Calculated properties

At the r²SCAN level, MoRh2Zn2 (space group Cmmm) shows a principal EFG component V_zz at the Mo site of 1.95 ×10²¹ V/m², an asymmetry parameter η of the Mo EFG tensor of 0.65, a magnitude of the Mo quadrupole coupling constant of 1.04 MHz, a highest ν_NQR(Mo) of 0.291 MHz, a principal EFG component V_zz at the Rh site of 4.03 ×10²¹ V/m² and an asymmetry parameter η of the Rh EFG tensor of 0.29. At the r²SCAN level, Sc2Cu2Ag (space group P4/mbm) shows a principal EFG component V_zz at the Sc site of 1.87 ×10²¹ V/m², an asymmetry parameter η of the Sc EFG tensor of 1, a magnitude of the Sc quadrupole coupling constant of 9.95 MHz, a highest ν_NQR(Sc) of 1.90 MHz, a principal EFG component V_zz at the Cu site of 4.64 ×10²¹ V/m² and an asymmetry parameter η of the Cu EFG tensor of 0.27. At the r2SCAN+rVV10 level, C7H3N2O6Rb (space group C2/c) shows a principal EFG component V_zz at the Rb site of 5.61 ×10²¹ V/m², an asymmetry parameter η of the Rb EFG tensor of 0.09, a magnitude of the Rb quadrupole coupling constant of 18.1 MHz, a highest ν_NQR(Rb) of 9.06 MHz, a principal EFG component V_zz at the N site of -2.36 ×10²¹ V/m² and an asymmetry parameter η of the N EFG tensor of 0.06. At the r2SCAN+rVV10 level, BaCoPuSe3 (space group Cmcm) shows a principal EFG component V_zz at the Ba site of -2.19 ×10²¹ V/m², an asymmetry parameter η of the Ba EFG tensor of 0.94, a magnitude of the Ba quadrupole coupling constant of 12.5 MHz, a highest ν_NQR(Ba) of 7.11 MHz, a principal EFG component V_zz at the Co site of -2.34 ×10²¹ V/m² and an asymmetry parameter η of the Co EFG tensor of 0.27. According to r²SCAN, Nb4NiBi2 (space group I4/mcm) has a principal EFG component V_zz at the Nb site of 6.27 ×10²¹ V/m², an asymmetry parameter η of the Nb EFG tensor of 0.49, a magnitude of the Nb quadrupole coupling constant of 48.5 MHz, a highest ν_NQR(Nb) of 7.93 MHz, a principal EFG component V_zz at the Ni site of 4.60 ×10²¹ V/m² and an asymmetry parameter η of the Ni EFG tensor of 0.00. At the r²SCAN level, Sc2Mn4Fe3C3 (space group C2/c) shows a principal EFG component V_zz at the Sc site of -1.37 ×10²¹ V/m², an asymmetry parameter η of the Sc EFG tensor of 0.85, a magnitude of the Sc quadrupole coupling constant of 7.30 MHz and a highest ν_NQR(Sc) of 1.44 MHz. At the r2SCAN+rVV10 level, RbGa2Bi2 (space group I4/mmm) shows a principal EFG component V_zz at the Rb site of -0.51 ×10²¹ V/m², an asymmetry parameter η of the Rb EFG tensor of 0.00, a magnitude of the Rb quadrupole coupling constant of 1.63 MHz, a highest ν_NQR(Rb) of 0.817 MHz, a principal EFG component V_zz at the Ga site of -2.05 ×10²¹ V/m² and an asymmetry parameter η of the Ga EFG tensor of 0.00. At the r2SCAN+rVV10 level, LiBa2Ag3Sb4 (space group P-4m2) shows a principal EFG component V_zz at the Li site of -0.03 ×10²¹ V/m², a principal EFG component V_zz at the Ba site of 4.46 ×10²¹ V/m², an asymmetry parameter η of the Ba EFG tensor of 0.10, a magnitude of the Ba quadrupole coupling constant of 25.4 MHz and a highest ν_NQR(Ba) of 12.7 MHz.